Simulation summary

Al [Fm-3m, no. 225], at p = 5 GPa by RPA@r²SCAN -> enthalpy relative to the bcc structure -123.6 meV/atom